Computed values

crystal & case & theory & remark & BE(Y 3d5/2) relative to E$_{vac}$ of the surface prior to adsorption (single-line experimental calibration) [eV] \\
\hline
bare bixbyite Y2O3(111) & surface Y atom (bonded to 5 O, and to O of the adsorbate; 0.8 Å below the adsorbate-free surface's top heavy atom) beside reacted acetylacetone (enol) (split into C5H7O2 (on Y) and H (on O)), coverage 0.52 per nm² & r²SCAN ΔSCF on r²SCAN+rVV10 geometries & its lab check passed, but had no case like this; its calibration, in a metal, may not carry over; other products may be lower; less sure for a transition metal in a compound & 161.11 \\